Calculated properties

At the PBEsol level, Mg₄Ag₆InHg in P2/m shows a volume per atom of 18 A^3/atom.